Calculated properties

Within r2SCAN+rVV10, AlAsGeO6 in #150 is found to have a net spin moment of 0.0 Bohr magnetons per atom.
N8Sc5Ti3 in #166 was studied in r2SCAN+rVV10, where its net spin moment equals 0.0 Bohr magnetons per atom.
ordered Ba0.625Ca0.375Te in #166 was studied in r2SCAN+rVV10, where its net spin moment equals 0.0 Bohr magnetons per atom.
AlIrSi in #61 was studied in DFT-r2SCAN, where its net spin moment equals 0.0 Bohr magnetons per atom.
Within DFT-r2SCAN, Ba3SrRu2O9 in P63/mmc is found to have a net spin moment of 0.0 Bohr magnetons per atom.
N8Sc5Ta2 in #12 was studied in DFT-r2SCAN, where its net spin moment equals 0.0 Bohr magnetons per atom.
In2Te in #164 was studied in r2SCAN+rVV10, where its net spin moment equals 0.0 Bohr magnetons per atom.
CoIr2W in #63 was studied in DFT-r2SCAN, where its net spin moment equals 0.0 Bohr magnetons per atom.